Computed values

gaseous As(NH2)(NHtBu)2⁺, doublet, cation of: aminobis(tert-butylamino)arsine by ωB97X-D3(BJ) => As–N distance (center to ligand) 1.797 Å, smallest N–As–N bond angle 102 degrees, maximum N-As-N angle 104 degrees